At the HSE06 hybrid DFT level, Mg on Zr's site next to Y on Zr's site in monoclinic ZrO2 (P21/c) (charge 0, spin 1/2, about C1 symmetry, nucleus: Mg with 6 O at 1.98 to 2.30 Å, part of the defect, 2.3 Å from the atom with the most spin) (remark: the isotropic part lacks core polarization) shows a ²⁵Mg isotropic hyperfine coupling constant of 0.53 MHz and a b(²⁵Mg) = (A∥ − a)/2 of -0.28 MHz.

At the r2SCAN meta-GGA level, a substitutional germanium impurity complexed with interstitial silicon in c-silicon (overall spin moment 1 μB when the defect charge is +1, 0 μB when it is 0, metastable arrangement when it is +1) (remark: it has rearranged away from the named sites; one charge is never the lowest (negative U); one vibration describes it poorly; from an extrapolated curve; such barriers missed their lab check, and real ones can be far lower) shows a classical barrier for electron capture at charge state +1 (configuration-coordinate diagram) of 0.26 eV.

According to HSE06 on r²SCAN geometries, an H atom (of a hydroxyl; nearest O at 0.979 and 1.96 Å; its O has Zn at 2.06 Å (which has 4 O), Zn at 2.07 Å (4 O), In at 2.18 Å (6 O)) at interstitial H (charge +1; as a hydroxyl; nearest metals Zn at 2.3 Å, Zn at 2.5 Å, Zn at 2.5 Å, Zn at 2.5 Å and In at 2.6 Å) in amorphous In-Zn mixed oxide with a molar In-to-Zn ratio of 1:3 (remark: such values missed their lab check, which had only other elements; a learned potential made the glass) has a C_Q(²H) of 0.253 MHz and an EFG asymmetry parameter η of 0.05.

At the rev-vdW-DF2 level, the reaction Co(Me-amd)2* → Co(CH3NC(CH3)NCH2)(Me-amd)* + H* on Co/Si-terminated CoSi2(110) (Me-amd: N,N'-dimethylacetamidinate) (remark: this method missed its lab check) shows an E_TS − E_IS, with the adsorbed reactant as initial state of 0.98 eV and a TS energy vs. gas-phase reactant of -2.53 eV.

At the PBEsol on HSE06 geometries level, iron incorporated on the gallium sublattice complexed with germanium incorporated on the gallium sublattice in wurtzite gallium nitride (charge 0, spin 2, about C1 symmetry, nucleus: Ga with 4 N at 1.90 to 2.00 Å, 3.17 Å from the atom with the most spin) (remark: the sign means little, as η is near 1) shows a C_Q(⁶⁹Ga) of 16.7 MHz.

According to r2SCAN meta-GGA, phosphorus incorporated on the nitrogen sublattice in wurtzite aluminum nitride (#186) (μ_tot(q = +3) = 1 μB, μ_tot(q = +2) = 0 μB) (remark: the same atoms are lower as another defect; one charge would lose its carrier to a band; such barriers missed their lab check, and real ones can be far lower) has a classical barrier to hole trapping by the defect in charge state +2, from configuration-coordinate curves of 0.28 eV and a Marcus barrier for hole capture in charge state +2 of 0.27 eV.

At the r²SCAN+rVV10 level, the cobalt interstitial in alpha-arsenic telluride (#12) (remark: this charge state isn't settled) shows a closest cobalt–arsenic distance, charge state +3 of 2.35 Å, a closest cobalt–arsenic distance, charge state +2 of 2.34 Å, a closest cobalt–arsenic distance, charge state 0 of 2.35 Å and a closest cobalt–arsenic distance, charge state -1 of 2.22 Å.

At the RPBE//rev-vdW-DF2 level, CH adsorbed on the Ir(211) surface precovered with 3.7 × 10^14 O atoms/cm² (cell cross-section 1.09 nm^2) (remark: the same calculation in rev-vdW-DF2 missed its lab check on clean surfaces) shows a ΔE_form (ref. CH4(g) and H2(g)) of 1.19 eV and a change in E_ads with respect to the pristine surface (positive = less strongly bound) of 0.38 eV.

According to HSE06 hybrid DFT, lead incorporated on the niobium sublattice in B-niobium pentoxide (#15) (remark: not checked against measurements) has a maximum stable charge state, q_max of 1 e and a lowest stable charge state of -3 e.

At the r2SCAN meta-GGA level, a freestanding 1.78-nm-thick (0001)-oriented thin film of Re (rhenium) (#194) (8-atomic-layer film with current flowing along [1-100] at 300 K) (remark: not checked against measurements) shows a ballistic conductance per unit width for a Fermi level shift of -0.2 eV of 30.6 G₀/nm, a ballistic conductance per unit width for a Fermi level shift of -0.1 eV of 27.0 G₀/nm, a ballistic conductance per unit width for a Fermi level shift of +0.1 eV of 22.5 G₀/nm and a ballistic conductance per unit width for a Fermi level shift of +0.2 eV of 22.9 G₀/nm.

At the transition-state theory on HSE06-D3(BJ)//r²SCAN+rVV10 level, the etch step (*NH)2(*O)SiF + H(g) → (*NH)2SiHF + *O• (H• breaking the Si-O back bond, from the Si side; NH in place of two of the site's O neighbours) on α-cristobalite SiO2(101) with 4.9 single silanols per nm² (1.63 nm² cell) (remark: this method missed its lab check on barriers; a lower path may exist; semilocal DFT tends to lower or remove radicals' barriers; the saddle may be that of another motion) shows a log base 10 of the number of barrier crossings per second per open site from the gas at 25 °C and 1 Torr of -34.5, a log base 10 of the number of barrier crossings per second per open site from the gas at 250 °C and 1 Torr of -17.5 and a log base 10 of the number of barrier crossings per second per open site from the gas at 600 °C and 1 Torr of -8.6.

According to RPBE on r²SCAN+rVV10 geometries, a short-circuited V(111)/ZrO2(111)/V(111) capacitor with the film in the ferroelectric Pca2_1 phase (6 cation layers in the film, V (bcc, Im-3m) strained to the film's in-plane lattice, sharp-interface monodomain model, P defined with respect to cubic fluorite) (remark: the same calculation in HSE06 missed its lab check; an electrode reconstructed) has a Φ_n (P pointing away from the interface) of 0.75 eV, an electron Schottky barrier height with polarization pointing toward the interface of 0.89 eV, a p-type SBH (polarization away from the interface) of 3.15 eV and a hole barrier Φ_h at the interface with positive bound polarization charge of 3.01 eV.

According to PBEsol ΔSCF on r²SCAN+rVV10 geometries, an N atom (in H6NSi2; bonded to 2 Si, and to Hf of the surface) of reacted trisilylamine (split into H6NSi2 (on Hf) and SiH3 (on O)) on surface-fluorinated monoclinic HfO2(001) bearing 7.6 bridging fluorine atoms per square nanometer (adsorption density 0.95 nm⁻²) (remark: its lab check passed, but had no case like this; one of several forms of this termination; the surface is metastable, as it has a lower form; other products may be lower) has a BE(N 1s) relative to E_vac of the surface prior to adsorption (single-line experimental calibration) of 402.46 eV.

According to r²SCAN molecular dynamics, the recoil ejection of AlF from the surface of surface obtained by adding 4.8 F atoms per nm² to bare Al(111) (5.486 eV outward recoil normal to the surface applied to all of AlF including shared ligands, one trajectory, 8 Al-Al and 1 F-Al bonds to the surface, Al 4.36 Å below the highest atom, A = 0.83 nm², T = 0 K) has a maximum displacement magnitude among slab atoms when the AlF has just cleared the surface of 1.75 Å.

At the RPBE//rev-vdW-DF2 level, AlH2(EtCp) adsorbed on Al/Ru-terminated RuAl(110) (remark: the same calculation in rev-vdW-DF2 missed its lab check; an adsorbate's ring lies on the surface, and has nearly left its metal) shows an E_ads (negative if bound) of -2.45 eV and a formation energy with Al(s), CH4(g) and H2(g) as reference states of 6.20 eV.

At the DD-r²SCAN level, chlorine incorporated on the carbon sublattice complexed with vanadium incorporated on the silicon sublattice in 4H-silicon carbide (on the quasi-cubic site of C and the quasi-cubic site of Si, net spin 3 μB at charge +1 and 2 μB at charge 0) (remark: the spin is unsure; such values missed their lab check) shows an E_em^vert (e⁻ capture, initial q = +1) of 0.30 eV, an E_abs for electron photoemission to the conduction band from q = 0 (vertical) of 1.15 eV, a vertical emission energy for radiative hole capture at charge state 0 of 2.35 eV and an E_opt (vertical), hole photoionization to the valence band from charge +1 of 3.20 eV.

According to ωB97M-V/SMD//B3LYP-D4, the Si-O bond-breaking step in wet etching of SiO2 (modeled by the Si(OSiH3)F2-OSiH3 cluster) by liquid water (associative route in pure H₂O, 2 explicit waters in addition to the reactants) (remark: this method missed its lab check) has a maximum Gibbs energy rise from the reactants or any minimum to a later transition state at 25 °C of 59.1 kJ/mol and a log₁₀(k_TST/s⁻¹) per bond (pure H₂O, 25 °C) of 2.4.

At the r2SCAN meta-GGA level, a substitutional aluminum impurity complexed with the oxygen interstitial in diamond-cubic germanium (charge-state-specific ground-state geometry) shows a ΔV_rel (q = -1, E_F = E_V) of 15.7 Å3, an Ω_rel for q = -1 with E_F at the conduction-band minimum of 8.3 Å3, a min. slope of formation energy vs. (001) biaxial tensile strain across orientational variants of the defect, q = -1, E_F = VBM of -93 meV/%, a biaxial strain coefficient of the defect formation energy ((001) plane, tensile positive), highest value over all orientations, charge state -1, Fermi energy at the valence-band edge of -91 meV/%, a dE_f/dε for uniaxial stress ∥ [110] (ε > 0 in tension, q = -1, E_F = E_VBM, min. over orientations) of -80 meV/% and a max. dE_f/dε over orientations (uniaxial stress ∥ [110], tensile ε > 0, q = -1, E_F = E_VBM) of -11 meV/%.

At the r2SCAN meta-GGA level, Li-substituted ZnTe (F-43m, 3.12% Li occupancy on the Zn site, 5.6×10²⁰ cm⁻³) (r2SCAN+rVV10-optimized lattice of the undoped material, ordered uncharged dopants) (remark: not checked against measurements) shows a spin-orbit-induced change in the band-filling energy E_v − E_F of the undoped host at equivalent rigid-band hole doping of 0.132 eV.

At the r²SCAN+rVV10//rev-vdW-DF2 level, the reaction Cu(hfac)(vtms)* → Cu(CF3C(O)CC(CF3)O)(vtms)* + H* on Al-terminated θ-CuAl2(001) precovered with 1.6 CH3CH(CH2)CH3 per nm² (1.83 nm² cell, hfac: hexafluoroacetylacetonate, vtms: vinyltrimethylsilane, SiC5H12) (remark: the same calculation in rev-vdW-DF2 missed its lab check on clean surfaces' barriers; the layer has a lower arrangement that the search missed) shows an E_TS − E_IS, with the adsorbed reactant as initial state of 2.47 eV and a TS energy vs. gas-phase reactant of -1.29 eV.

At the rev-vdW-DF2 level, the reaction Co(tmeda)Cl2* → Co(tmeda)Cl* + Cl* on Co(0001) (tmeda: tetramethylethylenediamine) (remark: this method missed its lab check; the path may not begin at the reactant's pose; it probably has a faster way to split; no saddle was found on the path; further bonds break past the saddle) shows an E_max(proposed path) − E(gas-phase reactant) of -3.01 eV.

At the r²SCAN+rVV10//rev-vdW-DF2 level, NH3 adsorbed on Mo(321) precovered with 1.2 PhEt per nm² (1.67 nm² cell, PhEt: ethylbenzene) (remark: the same calculation in rev-vdW-DF2 missed its lab check on clean surfaces; the clean surface's cell may differ in width) shows a change in E_ads with respect to the pristine surface (positive = less strongly bound) of 0.20 eV.

According to r2SCAN meta-GGA, an In atom (with a share of the trapped electrons; neighbours O at 2.08, 2.11, 2.14 and 2.30 Å; nearest metal In at 2.86 Å; 1.54 Å from the defect) at an O vacancy (charge 0; the missing O was bonded to 4 In; nearest metals In at 1.5 Å, In at 1.9 Å, In at 2.4 Å, In at 2.6 Å and In at 3.7 Å) in amorphous multicomponent oxide with In, Ga and Zn cations in a mole ratio of 10:1:1 (remark: such values missed their lab check, which had only other elements; a learned potential made the glass; includes a lasting rearrangement of the glass) has a ¹¹⁵In quadrupole coupling C_Q (eQV_zz/h) of -103 MHz and an EFG asymmetry parameter η of 0.40.

At the HSE06 ΔSCF on r²SCAN+rVV10 geometries level, a C atom (in C12H33N4Zr; bonded to 3 H and C; C-C 1.52 Å; one of 3 alike) of reacted Zr(NEtMe)4 (turned into C12H33N4Zr (with H from the slab, on O)) on Al2O3 (amorphous, 7.2 surface OH per nm²) (adsorption density 0.45 nm⁻²) (remark: its lab check passed, but had no case like this; one small patch, and a learned potential made the glass; the surface is metastable, as it has a lower form; other products may be lower) shows a BE(C 1s) relative to E_vac of the surface prior to adsorption (single-line experimental calibration) of 290.27 eV.

According to LAK, MoCo2B4 (Immm) (remark: not checked against measurements) has a S_F, summed over both spins of 20.8 Å⁻², an average carrier speed at the Fermi level of 4.63 ×10⁵ m/s and an electronic density of states at the Fermi energy, N(E_F) of 0.256 states/(eV atom).

According to G0W0@ωB97X-D3(BJ)//ωB97X-D3(BJ), gaseous CrCp(OH) (name: (cyclopentadienyl)(hydroxo)chromium) (remark: not checked against measurements) has a binding energy of occupied level 13, counted from the highest, with levels of like energy grouped of 17.7 eV, a binding energy of occupied level 14, counted from the highest, with levels of like energy grouped of 18.2 eV, a binding energy of occupied level 15, counted from the highest, with levels of like energy grouped of 22.7 eV, a binding energy of occupied level 16, counted from the highest, with levels of like energy grouped of 27.2 eV and a binding energy of occupied level 17, counted from the highest, with levels of like energy grouped of 29.0 eV.

At the DD-PBE0 level, an O vacancy in amorphous SnO2 (mean over sites, Fermi level at the conduction band minimum, against ½O2) (remark: a learned potential made the glass; not checked against measurements; some of its traps are shallow in r2SCAN, and may ionise in a larger cell; at some sites another trap is over 1 eV lower) shows an E_f (q = 0) of 3.12 eV.

At the HSE06 on r²SCAN geometries level, a Ga atom (bonded to 4 O; to 5 O without the defect; 2.80 Å from the defect) at interstitial H (charge -1; as a hydroxyl; nearest metals Ga at 2.4 Å, Zn at 2.7 Å, Ga at 2.8 Å, Ga at 3.0 Å and Ga at 3.0 Å) in amorphous Ga-Zn mixed oxide with a molar Ga-to-Zn ratio of 2:1 (remark: such values missed their lab check; a learned potential made the glass; metals trap two of the electrons) shows a gallium-71 quadrupolar coupling C_Q of -18.9 MHz.

At the HSE06 on r²SCAN geometries level, an O atom (bonded to 1 Ga and 2 Zn; 3.71 Å from the defect) at an O vacancy (charge +2; the missing O was bonded to 1 Ga and 2 Zn; nearest metals Zn at 2.5 Å, Zn at 2.5 Å, Ga at 2.8 Å, Ga at 3.1 Å and Ga at 3.4 Å) in amorphous Ga-Zn mixed oxide with a molar Ga-to-Zn ratio of 1:1 (remark: such values missed their lab check; a learned potential made the glass; includes a lasting rearrangement of the glass) shows a nuclear quadrupole coupling constant C_Q of ¹⁷O of 4.52 MHz.

According to r2SCAN meta-GGA, interstitial oxygen in hexagonal lanthanum oxide (#164) (charge 0, at a 6-fold site of O, Ci but nearly C2h symmetry, local vibrational mode: the only one, mainly a stretch of O-O) (remark: its lab check passed, but had no case like this) has a harmonic ¹⁶O → ¹⁸O isotope shift for the defect O atom of -26.4 cm^-1 and a Δω_harm (¹⁶O → ¹⁸O, one O at 1.45 Å from the defect O) of -26.4 cm^-1.

According to ωB97M-V/SMD//B3LYP-D4, the third transition state in the aqueous cleavage of the Si-O bond of Si(OH)3-OSO2OH (a cluster model of SiO2 in sulfuric acid) by HO2⁻ (keeping its O-O bond) (3 further explicit waters, etchant at 1 mol/L, associative path; at this point: Si-O breaks) has a Wiberg bond index of the Si–O bond to the leaving group of 0.23, an IAO charge on the central Si atom of 1.89 e and a leaving-oxygen IAO charge of -1.01 e.

At the HSE06 on r²SCAN geometries level, a Zn atom (bonded to 5 O; 3.67 Å from the defect) at interstitial H (charge +1; as a hydroxyl; nearest metals Ga at 2.4 Å, Ga at 2.5 Å, Ga at 2.7 Å, Ga at 3.1 Å and Ga at 3.4 Å) in amorphous Ga-Zn oxide (Ga:Zn = 5:1) (remark: such values missed their lab check; a learned potential made the glass; includes a lasting rearrangement of the glass) shows a C_Q(⁶⁷Zn) of 34.8 MHz.